First-principles data

HSEsol gives La₆ZnGa₅ [Immm] a calculated band gap of 0.00 eV.
HSE06 hybrid DFT gives Si on the P site (Si_P) (next to 1 Al and 3 Ga) in Ga₇AlN₆P₂ [Cm] (1 in every 4 substituted) a calculated gap between filled and empty levels of 0.000 eV.
DFT (PBEsol) predicts that Hf3CuGa3 [C2/m] has a formation energy of -0.50 eV per atom.
DFT (PBEsol) predicts that Co on the Nb site (Co_Nb) in A15 Nb₃Ir (1 in every 24 substituted) has a density of states within about 0.4 eV of the Fermi level of 0.814 states/eV per atom.
optPBE-vdW predicts that HfTi₂Ge₂ [P4/mbm] (remark: doubtful: it includes the strain energy of another functional's geometry) has a formation energy of -0.61 eV per atom.
r2SCAN+D3(BJ)-ATM gives As on the Te site (As_Te) (site 1 of 4) in Cd₁₀SSe₅Te₄ [P1] (1 in every 8 substituted) (remark: doubtful: it includes the strain energy of another functional's geometry) a substitution energy of 1.42 eV.
r2SCAN meta-GGA gives Co on the Pt site (Co_Pt) in SrMgHfPt₂ [I4̄m2] (1 in every 10 substituted) a lattice constant a of 4.363 Å, a lattice constant c of 11.65 Å, a mean distance from the doped site to its 5 nearest neighbours of 2.594 Å and a change in volume per atom of -1.343 %.
AM05 gives a neutral V vacancy (site 1 of 4) in V15Al [Pm-3m] (32-atom cell) a density of states within about 0.4 eV of the Fermi level of 1.462 states/eV per atom.
TASK gives PbSi3C2Ge2 [Fmm2] a density of states within about 0.4 eV of the Fermi level of 0.242 states/eV per atom.
DFT (PBEsol) gives the (11-20) surface of MgScCu2Ga2 [P-3m1] (8.5 Å film) a work function of 4.20 eV.
r2SCAN meta-GGA gives a (11-20) film of Pt7Ni2 (about 7 Å thick ({211} on the underlying cubic axes)) a density of states within about 0.2 eV of the Fermi level of 1.028 states/eV per atom, a spin polarisation near the Fermi level of -29.98 % and a largest spin moment on one atom of 1.262 μB.
DFT (PBEsol) gives TaNiCu [P6̄m2] an elastic Debye temperature of 352.8 K.
HSE06 hybrid DFT gives Cu substituting for Cr in BaCrS2 [P4/nmm] (1 in 8) a calculated widest gap near the Fermi level of 1.100 eV, a calculated gap between filled and empty levels of 0.216 eV, a net spin moment of the cell of 3 μB and a largest spin moment on one atom of 3.458 μB.
rev-vdW-DF2 gives Hf₂₀MoGe₁₁ [Amm2] a density of states within about 0.4 eV of the Fermi level of 0.597 states/eV per atom.
DFT-LDA gives the (100) surface of IrRh₂Co₄ [C2/m] (d_slab = 12.7 Å) a work function of 4.78 eV.
vdW-DF3-opt1 gives the (112̄0) surface of BaPd₂Ge [P6₃/mmc] (d_slab = 4.4 Å) (remark: doubtful: it includes the strain energy of another functional's geometry) a surface energy of 0.92 J/m².